Simulation summary

revTPSS gives He (Fm-3m) (P = 4.5 GPa) a theoretical minimum direct energy gap of 20.45 eV.
hybrid DFT (HSE06) predicts that AgPbTeF (P4/nmm) has a theoretical minimum direct energy gap of 2.191 eV.
B3LYP predicts that TaCu3S3Te (R3m) (+2% uniaxial deformation along [1-100], cell otherwise fixed) has a theoretical minimum direct energy gap of 3.491 eV.
evGW0@r2SCAN predicts that potassium gallium bromide (KGaBr6) (P1) has a theoretical minimum direct energy gap of 5.527 eV.
evGW0@PBEsol gives Au2CO3 (P21/m) a theoretical minimum direct energy gap of 2.448 eV.
hybrid DFT (HSE06) predicts that magnesium mercury sulfide (Mg3Hg5S8) (R3m) has a theoretical minimum direct energy gap of 1.260 eV.
hybrid DFT (HSE06) gives WMg4Te3O16 (C2) a theoretical minimum direct energy gap of 4.324 eV.
hybrid DFT (HSE06) predicts that TlAuS2 (Cmcm) (on the lattice of KAuS2) has a theoretical minimum direct energy gap of 1.833 eV.
hybrid DFT (HSE06) predicts that Ti3SnO8 (P2) (+1.5% uniaxial strain along [100]) has a theoretical minimum direct energy gap of 4.132 eV.
hybrid DFT (HSE06) predicts that intermetallic Ti3Pt4Bi4 (I-42m) (+2% equibiaxial strain in (100), other strain components zero) has a theoretical minimum direct energy gap of 1.369 eV, a ΔE vs. the undeformed cell of 13.29 meV/atom and an average of the two in-plane principal stresses (tension taken as positive) of 4.730 GPa.
HISS predicts that CaCuO2 (Cmmm) (+3% biaxial strain in the (010) plane) (remark: doubtful) has a theoretical minimum direct energy gap of 0.453 eV.
hybrid DFT (HSE06) predicts that Al3Ga2AsSb4 (Cm) (uniaxial strain ∥ [010]: +1%) has a theoretical minimum direct energy gap of 1.122 eV, a ΔE vs. the undeformed cell of 0.807 meV/atom and a uniaxial stress σ (positive in tension) of 0.887 GPa.
DFT (r2SCAN) predicts that zinc sulfide (ZnS) (P3m1) has a theoretical minimum direct energy gap of 2.732 eV. Experiment gives ZnS (sphalerite, F-43m) a band gap of 3.6 eV.
DFT-LDA gives ScPS4 (P-1) a theoretical minimum direct energy gap of 1.721 eV.
MS2 gives Y2GaAlN4 (C2/m) a theoretical minimum direct energy gap of 1.934 eV.
DFT (PBEsol) gives Pb4GeS2Se3 (R-3m) (remark: doubtful: the gap is so narrow that the bands may be crossed or inverted) a theoretical minimum direct energy gap of 0.079 eV.